DFT results

Formula & Space group & Functional & Energy of formation [eV/atom] \\
\hline
Be$_2$N$_2$Ti & P-3m1 & r2SCAN & -1.21 \\
BaO$_6$PbZr$_2$ & Amm2 & HSE06 & -2.97 \\